## Sr2ZrAlO6 in Fm-3m
vdW-DF3-opt1 results
near-Fermi-level density of states (DOS, window half-width ≈ 0.4 eV): 0.494 states/eV per atom